Crystal; Functional; Remark; Vacuum work function of the separated metal slab [eV]; Unrelaxed interfacial separation energy per unit area [J/m²]
W on amorphous ZrO2; r2SCAN; a learned potential made the glass; 4.29; 3.15